Calculated properties

| compound | symmetry | system | functional | remark | result | measured |
|---|---|---|---|---|---|---|
| IrPt2 | P6_3/mmc | - | r²SCAN | - | net spin moment 0.00 μ_B/atom | - |
| ZnInNS | R3m | - | HSE | - | HSE06 Fermi surface complexity factor for electrons 0.9; minimum eigenvalue of the electron effective mass tensor at the HSE06 level 0.12 m₀; largest principal electron effective mass (HSE06) 0.13 m₀; assured Fermi surface complexity factor for electrons from HSE06 0.9; assured DOS mass m_d* for electrons from HSE06 0.12 m₀; smallest vertical energy difference, up to 5 eV, between the electron band and the next band near the conduction band edge in HSE06 4.16 eV | - |
| ZrRuSi | P-62m | - | r²SCAN | - | net spin moment 0.00 μ_B/atom | - |
| WTc4Si3 | I4/mcm | (001) surface | r²SCAN | - | E_vac − E_F 4.53 eV | - |
| Tm2W3O12 | Pba2 | - | r2SCANh | - | density ρ 6.55 g/cm^3; decomposition energy (negative if stable) 19 meV/atom | - |
| YAgOTe | P4/nmm | - | r²SCAN | - | net spin moment 0.00 μ_B/atom | - |
| RbNaMgBr2Cl2 | P2_1/c | - | DD-r2SCANH with spin-orbit coupling | - | lowest direct band-to-band transition energy minus band gap in DD-r2SCANH 0.00 eV | - |
| TbB3O6 | C2/c | - | HSE | 4f levels left out | calculated direct band gap 7.69 eV | - |
| ordered SrZr0.5Ti0.5B2O6 | R-3 | - | HSE06, on the structure from r2SCAN | - | high-frequency dielectric constant (HSE06) 3.27 | - |
| ordered HgSn0.5Si0.5P2 | I-4 | - | r2SCANh | - | calculated direct band gap 1.29 eV; calculated fundamental gap including spin–orbit effects 1.28 eV; density ρ 6.05 g/cm^3; decomposition energy (negative if stable) 8 meV/atom | - |
| Os3P3Te2Se | P21/c | element: Te | r2SCAN+rVV10, harmonic | - | frequency of the lowest-lying optic mode at the Brillouin-zone centre (r²SCAN, imaginary taken as negative) 57 cm^-1; ω_max(Γ) (r2SCAN, no LO-TO splitting) 507 cm^-1; lowest cell-doubling phonon frequency (r2SCAN, negative if imaginary) 30 cm^-1; phonon ω_min (r2SCAN, negative if imaginary, else 0) 0 cm^-1; ω_max (r2SCAN) 508 cm^-1; avg. phonon freq. (DFT, r2SCAN) 241 cm^-1 | - |
| ZnSiSbAs | Cc | - | HSE | - | net spin moment 0.00 μ_B/atom | - |
| LiMgBeBC2 | Pmma | - | r²SCAN | - | shear modulus 123 GPa; Young's modulus of elasticity 288 GPa | - |
| VCr2SiB5 | Pmm2 | - | r²SCAN | - | average volume per atom 9.0 Å3/atom | - |
| ScTi3Mo3 | R-3 | - | r²SCAN | - | compression modulus 148 GPa | - |
| NiAs-type MgTe | - | - | HSE | - | calculated electronic band gap 1.51 eV | MgTe (zincblende, F-43m): band gap = 3.4 eV (direct, low temperature) |